DFT results

We ran HISS on the F_O defect in a-In-Zn-O (In/Zn = 1/1) (mean over sites, Fermi level at the conduction band minimum, against ½F2 and ½O2) (remark: a learned potential made the glass; not checked against measurements; some sites trap no further electrons) and found that its formation energy in charge state +1 is -1.04 eV.

We ran DFT-r2SCAN on fluorine incorporated in place of oxygen in an amorphous oxide of In, Ga and Zn in the atomic ratio 2:1:2 (at an O site originally bonded to Ga at 1.80 Å, Zn at 1.96 Å, In at 2.10 Å, Fermi level at the conduction band minimum, against ½F2 and ½O2) (remark: a learned potential made the glass; not checked against measurements; one site in one model; in a larger cell the conduction band may take its electrons) and found that its formation energy in charge state -1 is 1.21 eV.

We ran optB88-vdW//rev-vdW-DF2 on Pt(cyclo[CH2CH2CHCHCH2CHCHCH])(CH3)2 adsorbed on Si-terminated PtSi(011) (axes b < a < c) (remark: the same calculation in rev-vdW-DF2 missed its lab check) and found that its formation energy with Pt(s), CH4(g) and H2(g) as reference states is 7.93 eV.

We ran DFT-HSE06 on interstitial H near the interface of Al2O3 on As-terminated In0.5Ga0.5As(001) (1.6 Å into the In0.5Ga0.5As from interface 2, the lower As-terminated (001) face of In0.5Ga0.5As against Al2O3, bonded to 1 As at charge +1, bonded to 1 As at charge -1, Fermi level at the VBM of In0.5Ga0.5As, against H2 molecules) (remark: one site in one model; its depth differs with its charge; not checked against measurements) and found that its defect formation energy in charge state -1 is 0.88 eV.

We ran HISS on the molecular O2 interstitial defect in a-Ga2O3 (at a site beside a void where it rests at charge 0 as a triplet O2 molecule, with O bonded to no metal, and O bonded to no metal, Fermi level at the conduction band minimum, against O2 gas) (remark: a learned potential made the glass; not checked against measurements, and a related check on crystals missed; without dispersion; one site in one model) and found that its formation energy in charge state 0 is 0.54 eV, its formation energy in charge state -1 is -1.02 eV and its formation energy in charge state -2 is -2.25 eV.

When CoH(tmeda)Cl adsorbed on Al/Co-terminated CoAl(110) (tmeda: tetramethylethylenediamine) is calculated with RPBE//rev-vdW-DF2 (remark: the same calculation in rev-vdW-DF2 missed its lab check; the program warned about an electronic state; some starts fell apart, so it may be short-lived), the formation energy (reference states: Co(s), CH4(g), NH3(g), HCl(g), H2(g)) is 6.08 eV.

When SiH3SiH2SiH2 adsorbed on Si-terminated CoSi2(111) is calculated with RPBE//rev-vdW-DF2 (remark: the same calculation in rev-vdW-DF2 missed its lab check; a pose with a barely broken bond is lower; some starts fell apart, so it may be short-lived), the formation energy with SiH4(g) and H2(g) as reference states is -0.09 eV.

When Ta(C2H5)F4 adsorbed on Al-terminated Al3Ta(110) is calculated with rev-vdW-DF2 (remark: this method missed its lab check; some starts fell apart, so it may be short-lived), the E_form using solid Ta and CH4, HF and H2 gases as references is -4.86 eV.

When CH3CH2C on the Si-terminated C49-TiSi2(021) surface (a < c < b) is calculated with optB88-vdW//rev-vdW-DF2 (remark: the same calculation in rev-vdW-DF2 missed its lab check), the formation energy with CH4(g) and H2(g) as reference states is 1.90 eV.

We ran DD-PBE0 on amorphous indium zinc oxide (In:Zn = 1:3 in atomic ratio) with interstitial oxygen (at a site where it rests at charge 0 as a peroxide ion, with O bonded to Zn at 1.98 Å, In at 2.13 Å, and O bonded to Zn at 1.95 Å, Zn at 2.16 Å, Zn at 2.19 Å, Fermi level at the conduction band minimum, against ½O2) (remark: a learned potential made the glass; not checked against measurements, and a related check on crystals missed; one site in one model) and found that its formation energy in charge state 0 is 0.92 eV and its formation energy in charge state -2 is -1.23 eV.

We ran optB88-vdW//rev-vdW-DF2 on CH2NC(CH3)NC adsorbed on Ir(111) (remark: the same calculation in rev-vdW-DF2 missed its lab check) and found that its ΔE_form with CH4, NH3 and H2 gases as the energy reference is 3.97 eV.

When adsorbed CH2C(C)CH2 on Si-terminated tetragonal MoSi2(112) is calculated with rev-vdW-DF2 (remark: this method missed its lab check), the formation energy with CH4(g) and H2(g) as reference states is 3.83 eV.